DFT-PBEsol run on C15 ScAl2 (space group Fd-3m), neutral Al vacancy, 24-atom cell finished: near-Fermi-level density of states (DOS, window half-width ≈ 0.4 eV) = 0.707 states/eV per atom
DFT-PBE run on hexagonal-diamond Ge (space group P63/mmc), (10-10) surface, 10.4 Å film, hydrogen-capped finished: IP = 4.3 eV
CHGNet 0.3.0 (machine-learned potential) run on Pb4SnSeTe4 (space group Imm2), (100) surface, 4.6 Å film finished: surface energy γ = 0.1 J m⁻²
DFT-PBE run on Hf2ZrSnO8 (space group I-42m) finished: average high-frequency dielectric constant = 5.161, orientationally averaged refractive index in the long-wavelength limit = 2.272, refractive index difference ne − no = -0.107
DFT-PBEsol run on pyrite CoS2, Se substitutional on S, 6.25% Se (remark: doubtful) finished: net spin magnetization integrated over the cell = 6.043 μB
rev-vdW-DF2 run on CdCl2-type NiI2, atomically thin sheet, 4 layers (remark: not the ground state) finished: max. atomic spin moment ms = 1.201 μB
DFT-PBEsol run on fluorite-type CoSi2 (space group Fm-3m), (110) surface, 7.5 Å film finished: mean nearest-neighbour (NN) spacing = 2.286 Å, film thickness (nucleus to nucleus) = 5.691 Å, minimum nearest-neighbour distance = 2.283 Å
r²SCAN+rVV10 run on Cu2ZnGeTe4 (space group I-4), Au substituting for Zn, 1 in 5 finished: computed ε(lowest unoccupied) − ε(highest occupied) = 0.000 eV
DFT-PBEsol run on Se(110) (space group #55), 7.2 Å film finished: E_vac − EF = 4.9 eV [experiment: Se (gray, P3121): work function = 5.9 eV (listed as electronic, not thermal, work function)]
DFT-PBEsol run on Ge3C, (11-20) slab, about 7 Å thick, with Sn for the outermost Ge (remark: doubtful: the gap is so narrow that the bands may be crossed or inverted) finished: computed Eg^dir = 0.299 eV
DFT (LDA) run on Ge5Si2C (space group P3m1), (11-20) surface, 9.4 Å film finished: computed band gap = 0.2 eV
HSE06@PBE run on ordered PbS0.5Se0.5(110) (space group #123), 6.1 Å film finished: conduction band minimum below the vacuum level = 2.8 eV
DFT-PBEsol run on Ir3Te5Se (space group #8) finished: volume per atom = 23 Å³ per atom
HSE06@PBE run on Cd3Se2Te (space group P63mc), (10-10) surface, 3.8 Å film finished: computed band gap = 2.2 eV
r²SCAN+D3(BJ)-ATM run on WSeTe, Sb substitutional on W in a sheet, 1 in 12 (remark: doubtful: it includes the strain energy of another functional's geometry) finished: substitution energy E_sub = 3.5 eV
r²SCAN+rVV10 run on Na4IrO4(001) (space group #87), 9.4 Å film finished: E_vac − EF = 3.4 eV